First-principles data

At the DFT-r2SCAN level, the niobium-silicon pair (Nb<sub>Hf</sub>–Si<sub>Hf</sub>) in monoclinic hafnium oxide (space group P2<sub>1</sub>/c, no. 14) (spin state with total moment 1 μB for defect charge +2 and 0 μB for defect charge +1) (remark: the same atoms are lower as another defect; one charge would lose its carrier to a band; the host also self-traps holes; from an extrapolated curve; such barriers missed their lab check, and real ones can be far lower) shows an E<sub>b</sub>,p (classical, CC diagram, q = +1 before capture) of 0.30 eV and a nonradiative hole capture barrier in the Marcus approximation, charge state +1 before capture of 0.32 eV.
At the HISS level, an interstitial nickel atom (Ni<sub>i</sub>) in α-alumina (spin state with total moment 2 μB for defect charge +2 and 1 μB for defect charge +1) (remark: from an extrapolated curve; such barriers missed their lab check, and real ones can be far lower) shows a classical e⁻ capture barrier (CCD curve crossing, q<sub>initial</sub> = +2) of 1.32 eV.